DFT results

## TlGaSSe in P3m1, No. 156, +1.5% uniaxial strain along [1-100]
r2SCAN+D3(BJ) results
energy relative to the unstrained cell: 1.110 meV/atom
uniaxial stress, positive in tension: 0.939 GPa

## InAl2GaSb3As in Pm, No. 6, +2% biaxial strain in the (001) plane, other dimensions held
SG4 results
energy relative to the unstrained cell: 8.470 meV/atom
mean in-plane stress, positive in tension: 2.307 GPa

## ordered Y2Se0.5Te2.5 in C2/m, No. 12, +2.4% biaxial strain in the (010) plane
DFT-r2SCAN results
energy relative to the unstrained cell: 8.379 meV/atom
mean in-plane stress, positive in tension: 1.584 GPa

## Ti2Ta5 in I4/mmm, No. 139, -2.4% biaxial strain in the (100) plane
EAM (force field) results
energy relative to the unstrained cell: 10.45 meV/atom
mean in-plane stress, positive in tension: -3.806 GPa